{"formula": "reaction of [Si(O)(OH)2(OSiH3)]⁻ with HF in water to give [Si(O)F(OH)2]⁻ and SiH3(OH)", "case": "undissociated molecules at 1 mol/L in pure water, no explicit solvent", "xc": "ωB97M-V/C-PCM//B3LYP-D4", "remark": "checked against only a few measurements; continuum solvation is poor at so high a charge", "Gibbs energy of reaction at 25 °C [kJ/mol]": -41.9}
{"formula": "reaction SiH(NH2)2(NHSiH3) + H2O → SiH3(NH2) + SiH(OH)(NH2)2 in aqueous solution", "case": "undissociated molecules at 1 mol/L in pure water, no explicit solvent", "xc": "PBE0-D3(BJ)/SMD//B3LYP-D4", "remark": "checked against only a few measurements", "Gibbs energy of reaction at 25 °C [kJ/mol]": -37.3}
{"formula": "formation of Hf(OH)4 and Zr(OH)4 from H2O and Zr(OH)3(OHf(OH)3) in an aqueous medium", "case": "undissociated molecules at 1 mol/L in pure water, no explicit solvent", "xc": "ωB97M-V/SMD//B3LYP-D4", "remark": "checked against only a few measurements", "Gibbs energy of reaction at 25 °C [kJ/mol]": 3.1, "electronic energy of reaction [kJ/mol]": 37.7}
{"formula": "formation of Si(NH2)4 and SiH3(NHSiH3) from NH3 and Si(NH2)3(N(SiH3)2) in an aqueous medium", "case": "undissociated molecules at 1 mol/L in pure water, no explicit solvent", "xc": "ωB97M-V/SMD//B3LYP-D4", "remark": "checked against only a few measurements", "Gibbs energy of reaction at 25 °C [kJ/mol]": 11.4, "electronic energy of reaction [kJ/mol]": 25.3}
{"formula": "reaction H2O + Si(OH)3(SiH2OH) → SiH2(OH)2 + SiH(OH)3 in aqueous solution", "case": "undissociated molecules at 1 mol/L in pure water, no explicit solvent", "xc": "DLPNO-CCSD(T)/CBS//B3LYP-D4 plus ωB97M-V/SMD solvation", "remark": "checked against only a few measurements", "Gibbs energy of reaction at 25 °C [kJ/mol]": -131.3}
{"formula": "formation of ZrF(OH)3 and Zr(OH)4 from H2O and Zr(OH)3(OZrF(OH)2) in an aqueous medium", "case": "undissociated molecules at 1 mol/L in pure water, no explicit solvent", "xc": "LC-ωPBE-D3(BJ)/SMD//B3LYP-D4", "remark": "checked against only a few measurements", "Gibbs energy of reaction at 25 °C [kJ/mol]": 5.6}
{"formula": "reaction HF + Si(GeH3)4 → SiF(GeH3)3 + GeH4 in aqueous solution", "case": "undissociated molecules at 1 mol/L in pure water, no explicit solvent", "xc": "PBE0-D3(BJ)/SMD//B3LYP-D4", "remark": "checked against only a few measurements; the continuum hydrates HF too weakly", "Gibbs energy of reaction at 25 °C [kJ/mol]": -52.2}
{"formula": "reaction HF + SiCl(OSiH3)3 → HCl + SiF(OSiH3)3 in aqueous solution", "case": "undissociated molecules at 1 mol/L in pure water, no explicit solvent", "xc": "PBE0-D3(BJ)/SMD//B3LYP-D4", "remark": "checked against only a few measurements; the continuum hydrates HF too weakly", "Gibbs energy of reaction at 25 °C [kJ/mol]": -35.3}